{"formula": "monoclinic La2LuScO6", "sg": "P2_1/c", "xc": "r²SCAN", "enthalpy of formation [eV atom⁻¹]": -3.81}
{"formula": "tetragonal ordered Na0.5Li0.5InTe2", "sg": "I-4", "xc": "PET-OMAD-S+D3(BJ) (machine-learned potential)", "lowest ω_opt(Γ) (< 0 if imaginary) [cm^-1]": 16.96}